| formula | symmetry | case | functional | remark | result |
|---|---|---|---|---|---|
| BiSb3Te4Br4 | Cm | - | r2SCAN+D4 | doubtful: it includes the strain energy of another functional's geometry | formation energy -0.50 eV per atom |
| Ba2CaAu | P4/mmm | - | LDA | - | resistivity times mean free path, ρλ (in the basal plane) 18.00 10⁻¹⁶ Ω m²; resistivity times mean free path, ρλ (along c) 26.02 10⁻¹⁶ Ω m² |
| Ge5SnS5Te | P3m1 | -1.2% biaxial strain in the (0001) plane | rVV10 | - | computed band gap 0.00 eV |
| CdGe2I6 | C2/m | - | r2SCAN+rVV10+SOC | - | formation energy -0.70 eV per atom |
| BaZn2AgGe | I4mm | with the lattice vectors of BaMg2AgGe | MS2 | - | density of states within about 0.2 eV of the Fermi level 0.429 states/eV per atom |
| TaNb5N6 | P-6 | - | PBEsol | - | bulk modulus 310 GPa |
| AgBS2 | I-42d | -3% biaxial strain in the (001) plane, other dimensions held | PBEsol+D3(BJ) | - | computed smallest direct gap 1.964 eV |
| Ta4W | R-3m | -1.5% strain applied along the [11-20] axis | r²SCAN | - | density of states within about 0.2 eV of the Fermi level 1.014 states/eV per atom; energy relative to the unstrained cell 2.130 meV/atom; uniaxial stress, positive in tension -2.805 GPa |
| V2ZrS5Te | P3m1 | - | rVV10 | - | magnetic moment 0.19 μB per atom |
| ZrSnO4 | Cmmm | at p = 4 GPa | HSE06 | - | computed smallest direct gap 4.086 eV |
| HfZrPd2 | Pmmm | with the lattice vectors of HfZrAu2 | SCAN+rVV10 | - | computed band gap 0.00 eV |
| SrPt2SiAl | I-4m2 | - | LAK | - | density of states within about 0.2 eV of the Fermi level 0.446 states/eV per atom |
| B7P2As3Sb2 | R3m | +1.2% biaxial strain parallel to (11-20) | CAM-B3LYP | - | volume 14.6 Å³ per atom |
| K5AuBi2 | R-3m | - | PBEsol | - | computed smallest direct gap 0.539 eV |
| CoPdCu2In | P3m1 | - | PBEsol | not the ground state | magnetic moment 0.29 μB per atom |
| Hf2TiRu3Fe3Si3 | Imm2 | - | PBEsol | without LO-TO splitting | highest zone-center phonon 351 cm⁻¹ |
| KLaTi2O6 | Imm2 | - | GW (G0W0 from PBEsol) | - | computed band gap 3.57 eV |
| InGaP2 | P3m1 | at p = 1 GPa | GFN1-xTB (tight binding) | - | volume 23.8 Å³ per atom |
| V2Nb5 | R-3m | - | r²SCAN | without LO-TO splitting | highest zone-center phonon 222 cm⁻¹ |
| Au8SnSi | P-42m | - | vdW-DF3-opt1 | doubtful: the cell and its end members may not have kept one structure | energy of mixing from Au4Si and Au4Sn in the I-42m structure 8.374 meV/atom |
| AgInGeS4 | I-4 | - | evGW0@r2SCAN | - | computed band gap 2.94 eV |
| Na2MoF5 | P4/mmm | - | DSH | not the ground state | computed band gap 6.50 eV |
| inverse Heusler Fe2CoSi | F-43m | +1.5% biaxial strain parallel to (001) | PBEsol | - | density of states within about 0.2 eV of the Fermi level 0.410 states/eV per atom; mean Fermi velocity 4.048 10⁵ m/s; spin polarisation near the Fermi level 41.04 %; largest spin moment on one atom 2.635 μB; energy relative to the unstrained cell 3.688 meV/atom; mean in-plane stress, positive in tension 3.745 GPa |
| MgTiN2 | R-3m | - | r²SCAN | - | computed band gap 0.64 eV |